DFT results

| compound | space group | functional | remark | net magnetic moment μ [μ_B/atom] |
|---|---|---|---|---|
| tetragonal ThMgSn | I4/mmm | r²SCAN | - | 0.00 |
| tetragonal EuMgAsF | P4/nmm | r²SCAN | the magnetic order is undecided | 1.75 |
| elpasolite CLYB | - | r2SCAN+rVV10 | - | 0.00 |
| cubic Mg₄Ag₇Ga₅ | P4̄3m | GGA-PBE | - | 0.00 |